{"formula": "BiScSeTe2", "sg": "R3m", "xc": "DFT (LDA)", "remark": "doubtful: the gap is so narrow that the bands may be inverted", "CBM effective mass [mₑ]": 0.63}
{"formula": "RbLaTiO₄", "sg": "I4mm", "xc": "DFT-PBEsol", "cell volume per atom [Å³/atom]": 16}